{"compound": "h-boron nitride", "system": "complex formed by a C dopant on a N site and a Mg dopant on a B site, at the measured lattice, charge +1, spin 1/2, about Cs symmetry, nucleus: B with 3 N at 1.44 to 1.45 Å, 1.44 Å from the atom with the most spin, mean of 2 alike", "method": "PBEsol on HSE06 geometries", "isotropic ¹¹B hyperfine coupling constant [MHz]": -6.81, "A_dip(¹¹B) (A∥ = A_iso + 2A_dip) [MHz]": 2.61, "CQ(¹¹B) [MHz]": 3.39, "Voronoi spin population of the atom [electrons]": 0.006}